Simulation summary

r2SCAN run on Zn4PS2Br (space group Pc) finished: enthalpy of formation = -0.77 eV/atom
r²SCAN+rVV10 run on NaWS4 (space group P2), (001) surface finished: specific surface energy = 0.11 J/m2
r2SCAN run on Al2CaLi2MgN4 (space group No. 14) finished: net spin moment = 0.00 μ_B/atom
HSE06 with spin-orbit coupling run on calcium scandium telluride (CaSc2Te4) (space group No. 10) finished: calculated energy band gap = 0.54 eV
r2SCAN run on BaReO4 (space group Cmcm) finished: density = 7.31 g/cm³, E_hull (compound itself excluded from the hull) = 49 meV/atom, E_coh = 5.81 eV/atom, density of states at the Fermi level = 0.29 per eV per atom
r2SCAN run on silver palladium fluoride (AgPdF4) (space group No. 12) finished: average volume per atom = 14.8 Å3/atom
r2SCAN run on lanthanum gold tantalum oxide (La8AuTa7O32) (space group No. 1), (100) surface finished: specific surface energy = 1.10 J/m2
r²SCAN+rVV10 run on AsO5Sb (space group No. 5) finished: density = 6.31 g/cm³, E_hull (compound itself excluded from the hull) = 125 meV/atom, E_coh = 4.18 eV/atom
HSE06 run on BeSb2Si (space group No. 122) finished: calculated smallest direct gap = 1.34 eV, calculated band gap including spin-orbit coupling = 0.73 eV, density = 4.79 g/cm³, E_hull (compound itself excluded from the hull) = 31 meV/atom
HSE06 run on Ac7Ca14I28NP6 (space group No. 1) finished: calculated smallest direct gap = 2.46 eV
r²SCAN's harmonic phonons, and in part a learned potential's expansion of a structure that it relaxed and DFT didn't run on antifluorite Rb2Se finished: band gap shift due to zero-point motion, with phonons from r2SCAN = -179 meV, ΔE_g(300 K) vs. the clamped-nuclei gap (r²SCAN phonons) = -431 meV, slope of E_g(T) near 300 K with phonons from r2SCAN = -1.074 meV/K
r²SCAN+rVV10 run on barium bismuth oxide (Ba2Bi2O5) (space group No. 14), (100) surface finished: χ (semilocal DFT) = 2.76 eV, ionisation potential from a semi-local functional = 4.94 eV